{"formula": "α-quartz silica", "case": "Mg dopant on a Si site neighboring a N dopant on an O site (MgSi–NO), charge +1, spin 1, about C1 symmetry, nucleus: O with 2 Si at 1.59 to 1.63 Å, 2.79 Å from the atom with the most spin", "xc": "PBEsol on HSE06 geometries", "¹⁷O Fermi contact term [MHz]": -8.11, "uniaxial hyperfine constant b of the oxygen-17 nucleus (A∥ = a + 2b) [MHz]": -2.34, "nuclear quadrupole coupling constant of ¹⁷O [MHz]": -5.37, "atomic spin population (Voronoi partitioning) [electrons]": 0.029}
{"formula": "monoclinic hafnium oxide", "sg": "P2₁/c, No. 14", "case": "C dopant on an O site neighboring an O vacancy defect (CO–VO), charge -1, spin 1/2, on the O site with 4 Hf at a mean 2.20 Å and the O site with 3 Hf at a mean 2.08 Å, about C1 symmetry, nucleus: O with 3 Hf at 2.05 to 2.14 Å, 3.61 Å from the atom with the most spin", "xc": "PBEsol on HSE06 geometries", "¹⁷O Fermi contact term [MHz]": -9.98, "uniaxial hyperfine constant b of the oxygen-17 nucleus (A∥ = a + 2b) [MHz]": -2.36, "nuclear quadrupole coupling constant of ¹⁷O [MHz]": 0.77, "atomic spin population (Voronoi partitioning) [electrons]": 0.039}
{"formula": "θ-alumina", "case": "O vacancy defect (VO), charge +1, spin 1/2, on the O site with 3 Al at a mean 1.83 Å, about Cs symmetry, nucleus: O with 3 Al at 1.74 to 1.89 Å, 1.74 Å from the atom with the most spin, mean of 2 alike", "xc": "PBEsol on HSE06 geometries", "remark": "this charge is never the stable one", "¹⁷O Fermi contact term [MHz]": -26.9, "uniaxial hyperfine constant b of the oxygen-17 nucleus (A∥ = a + 2b) [MHz]": -5.86, "nuclear quadrupole coupling constant of ¹⁷O [MHz]": 3.76, "atomic spin population (Voronoi partitioning) [electrons]": 0.039}